First-principles data

Calculations on Ge (Fd-3m) with Ti on 1.56% of the Ge sites (6.8×10²⁰ cm⁻³) (periodic array of neutral dopants, at the undoped r2SCAN lattice, site symmetry -43m) with r²SCAN (remark: not checked against measurements) yield a mean radius R<sub>1</sub> of the first coordination shell of Ti of 2.518 Å, a displacement of the Ti atom from its ideal lattice site of 0.00 Å and a mean undoped-host bond length at the substitution site of 2.458 Å.